First-principles data

Crystal  Symmetry  Theory  Result
PdCuAl3 intermetallic  P3m1  r2SCAN  nearest neighbours (Cu–Al) 2.46 Å; nearest neighbours (Pd–Al) 2.50 Å
LaAu2GaSn intermetallic  P4/nmm  r2SCAN  nearest neighbours (Au–Ga) 2.58 Å; nearest neighbours (Au–Sn) 2.66 Å; nearest neighbours (La–Ga) 3.46 Å
Y3Cu8Al3 intermetallic  Immm  r2SCAN  nearest neighbours (Cu–Al) 2.46 Å; nearest neighbours (Cu–Cu) 2.46 Å; nearest neighbours (Y–Cu) 2.91 Å
Sc2CoIn8 intermetallic  P4/mmm  r2SCAN  nearest neighbours (Co–In) 2.67 Å; nearest neighbours (In–In) 2.90 Å; nearest neighbours (Sc–In) 3.14 Å
CsNaCeSe3 (cesium sodium cerium selenide)  P21/m  r²SCAN+rVV10  nearest neighbours (Na–Se) 2.78 Å; nearest neighbours (Ce–Se) 2.79 Å; nearest neighbours (Cs–Se) 3.62 Å
NaCdZnF6 (sodium cadmium zinc fluoride)  P42nm  r2SCAN  nearest neighbours (Zn–F) 1.94 Å; nearest neighbours (Cd–F) 2.15 Å; nearest neighbours (Na–F) 2.20 Å
Rb2Na2PaSe4 (rubidium sodium protactinium selenide)  C2/m  r²SCAN+rVV10  nearest neighbours (Na–Se) 2.75 Å; nearest neighbours (Pa–Se) 2.89 Å; nearest neighbours (Rb–Se) 3.44 Å
Mg2Pd2Pt4B (magnesium palladium platinum boride)  I4/mmm  r2SCAN  nearest neighbours (Pt–B) 2.07 Å; nearest neighbours (Pd–B) 2.10 Å; nearest neighbours (Mg–Pd) 2.83 Å
Ag5SiO4  Pnnm  r2SCAN  nearest neighbours (Si–O) 1.64 Å; nearest neighbours (Ag–O) 2.30 Å
La8AsSe4S3  R-3m  r²SCAN+rVV10  nearest neighbours (La–S) 2.93 Å; nearest neighbours (La–As) 2.97 Å; nearest neighbours (La–Se) 3.05 Å
Pb3CdCl8 (lead cadmium chloride)  C222  r²SCAN+rVV10  nearest neighbours (Cd–Cl) 2.63 Å; nearest neighbours (Pb–Cl) 2.85 Å
Li2Mn2(SO4)3  C2/c  r²SCAN+U  nearest neighbours (S–O) 1.46 Å; nearest neighbours (Li–O) 1.97 Å; nearest neighbours (Mn–O) 2.09 Å
RbY(SeO4)2  P-3m1  r2SCAN  nearest neighbours (Se–O) 1.61 Å; nearest neighbours (Y–O) 2.23 Å; nearest neighbours (Rb–O) 3.14 Å
Cd2PbAs2 (cadmium lead arsenide)  P-3m1  r²SCAN+rVV10  nearest neighbours (Cd–As) 2.72 Å; nearest neighbours (Pb–As) 3.12 Å
Cs3Dy3ZrS8  R-3m  r²SCAN+rVV10  nearest neighbours (Zr–S) 2.61 Å; nearest neighbours (Dy–S) 2.72 Å; nearest neighbours (Cs–S) 3.45 Å
SrCu3Si2 (strontium copper silicide)  C2/m  r2SCAN  nearest neighbours (Cu–Si) 2.34 Å; nearest neighbours (Sr–Si) 3.19 Å
VWMo6  P4/mmm  r2SCAN  nearest neighbours (Mo–Mo) 2.70 Å; nearest neighbours (V–Mo) 2.70 Å; nearest neighbours (W–Mo) 2.72 Å
Ca2HgSn intermetallic  Fm-3m  r2SCAN  nearest neighbours (Ca–Hg) 3.31 Å; nearest neighbours (Ca–Sn) 3.31 Å
Y3Al3Ge2  Cmcm  r2SCAN  nearest neighbours (Al–Al) 2.43 Å; nearest neighbours (Al–Ge) 2.46 Å; nearest neighbours (Y–Al) 2.99 Å; nearest neighbours (Y–Ge) 2.99 Å
Sr2YPd3Sb4 (strontium yttrium palladium antimonide)  P-4m2  r²SCAN+rVV10  nearest neighbours (Pd–Sb) 2.69 Å; nearest neighbours (Y–Sb) 2.95 Å; nearest neighbours (Sr–Sb) 3.51 Å
TlGdBeF6 (thallium gadolinium beryllium fluoride)  P21/m  r2SCAN  nearest neighbours (Be–F) 1.53 Å; nearest neighbours (Gd–F) 2.29 Å; nearest neighbours (Tl–F) 2.82 Å
RbPbMn2I8 (rubidium lead manganese iodide)  P-3  r²SCAN+U+rVV10  nearest neighbours (Mn–I) 2.66 Å; nearest neighbours (Pb–I) 3.14 Å; nearest neighbours (Rb–I) 4.15 Å
Zr3Al5 intermetallic  Cmcm  r2SCAN  nearest neighbours (Al–Al) 2.64 Å; nearest neighbours (Zr–Al) 2.74 Å
K2NaSb (potassium sodium antimonide)  P63/mmc  r²SCAN+rVV10  nearest neighbours (Na–Sb) 3.22 Å; nearest neighbours (K–K) 3.59 Å
LaPdAg2In4 intermetallic  R-3m  r2SCAN  nearest neighbours (Ag–In) 2.79 Å; nearest neighbours (Pd–In) 2.85 Å; nearest neighbours (La–In) 3.30 Å
ScCu2Ga3  Immm  r2SCAN  nearest neighbours (Cu–Cu) 2.35 Å; nearest neighbours (Cu–Ga) 2.40 Å; nearest neighbours (Sc–Cu) 2.83 Å
Ba4SnBi  I41/amd  r2SCAN  nearest neighbours (Ba–Sn) 3.61 Å; nearest neighbours (Ba–Bi) 3.67 Å
La8Mg2Zn intermetallic  C2/m  r2SCAN  nearest neighbours (La–Mg) 3.31 Å; nearest neighbours (La–Zn) 3.31 Å
Pd2Pt5Cu2 intermetallic  C2/m  r2SCAN  nearest neighbours (Pt–Cu) 2.65 Å; nearest neighbours (Pd–Pt) 2.70 Å
Nb3Al2N (niobium aluminum nitride)  P4132  r2SCAN  nearest neighbours (Nb–N) 2.20 Å; nearest neighbours (Al–Al) 2.60 Å
SrCa4Te5 (strontium calcium telluride)  I4/mmm  r²SCAN+rVV10  nearest neighbours (Ca–Te) 3.15 Å; nearest neighbours (Sr–Te) 3.21 Å
CrAl intermetallic  P4/nmm  r2SCAN  nearest neighbours (Cr–Cr) 2.52 Å; nearest neighbours (Cr–Al) 2.60 Å